DFT results

According to RPBE, ZrMg2(001) [I4/mmm] has a H adsorption energy (RPBE) of -0.24 eV.

According to RPBE, ZrIr2Si(110) [Pnma] (slab: large) has a H adsorption energy (RPBE) of -0.72 eV, a RPBE-calculated adsorption energy E_ads for OH of -0.822 eV and a difference in adsorption energy (H minus OH) calculated with the RPBE functional of 0.11 eV.

According to RPBE, Heusler InZrNi2(110) [Fm-3m] has a H adsorption energy (RPBE) of -0.67 eV, a RPBE-calculated adsorption energy E_ads for OH of -1.24 eV and a difference in adsorption energy (H minus OH) calculated with the RPBE functional of 0.57 eV.

At the RPBE level, Ga2Co(001) [Fddd] (slab: large) shows a H adsorption energy (RPBE) of -0.31 eV, a S adsorption energy (RPBE) of -1.331 eV and a DFT-RPBE ΔΔE_ads(H − S) of 1.02 eV.

According to RPBE, CuUSb2(10-1) [P21/m] has a H adsorption energy (RPBE) of -0.71 eV, a RPBE-calculated adsorption energy E_ads for OH of -1.50 eV and a difference in adsorption energy (H minus OH) calculated with the RPBE functional of 0.79 eV.

At the RPBE level, EuH(111) [Fm-3m] shows a H adsorption energy (RPBE) of -0.74 eV.

At the RPBE level, InEu3O(100) [Pm-3m] shows a H adsorption energy (RPBE) of -0.63 eV.

According to RPBE, the (112) surface of AcAu3Ge [I4mm] has a H adsorption energy (RPBE) of 0.04 eV, a RPBE-calculated adsorption energy E_ads for OH of -0.85 eV and a difference in adsorption energy (H minus OH) calculated with the RPBE functional of 0.89 eV.

At the RPBE level, SnCdCu2Te4(001) [I-42m] (remark: relaxed again to a volume 9% larger than its try's) shows a H adsorption energy (RPBE) of 1.02 eV.

At the RPBE level, Sn3Zr5Si(10-10) [P63/mcm] shows a H adsorption energy (RPBE) of -0.73 eV, an O adsorption energy (RPBE) of -2.18 eV and a DFT-RPBE ΔΔE_ads(H − O) of 1.45 eV.

According to RPBE, the (10-10) surface of CoAuSn2 [P-3m1] has a H adsorption energy (RPBE) of -0.06 eV.

According to RPBE, Sc4AsTe3(201) [Cmmm] has a H adsorption energy (RPBE) of 0.14 eV, a RPBE-calculated adsorption energy E_ads for OH of -1.34 eV and a difference in adsorption energy (H minus OH) calculated with the RPBE functional of 1.49 eV.

At the RPBE level, Sc2GeS(10-14) [R-3m] (slab: large) shows a H adsorption energy (RPBE) of 0.06 eV.

According to RPBE, the (110) surface of TiNiZn2 [F-43m] (slab: large) has a H adsorption energy (RPBE) of -0.73 eV, a RPBE-calculated adsorption energy E_ads for OH of -1.255 eV and a difference in adsorption energy (H minus OH) calculated with the RPBE functional of 0.53 eV.

At the RPBE level, ZnAg2SiTe4(110) [I-4] (remark: relaxed again to a volume 13% larger than its try's) shows a H adsorption energy (RPBE) of 0.47 eV.

At the RPBE level, the (001) surface of Ta4NbRe3 [Pmmm] shows a H adsorption energy (RPBE) of -0.83 eV.